crystal & symmetry & system & theory & volume [Å³/atom] \\
\hline
trigonal ordered Si0.5Ge0.5C & P3m1 & under an applied pressure of 2 GPa & PBEsol & 11.0 \\